Ir3TiZr2 (Imma) / DFT-r2SCAN / EFG tensor eigenvalue V_zz for Ti: -1.82 ×10²¹ V/m² / quadrupole asymmetry parameter for titanium: 0.54 / absolute value of eQV_zz/h at the titanium nucleus: 10.9 MHz / highest-frequency Ti NQR line: 2.26 MHz
Mo3Nb3B4 (Amm2) / DFT-r2SCAN / avg. Im ε_inter for λ from 800 to 2500 nm: 44